Computed values

Bis(cyclopentadienyl)ruthenium adsorbed on SiOCH, modeled as methylated amorphous SiO₂ with 2.8 Si-CH₃ and 1.4 OH per nm² (in-plane cell area 1.45 nm², pressure of the gas 10 Pa) was studied in transition-state theory on rev-vdW-DF2//r2SCAN+rVV10 (remark: not checked against measurements; one patch of a glass that a learned potential made; the slab may have a lower form), where its log10 θeq of the intact molecule at 250 °C, neglecting reactions equals -7.2.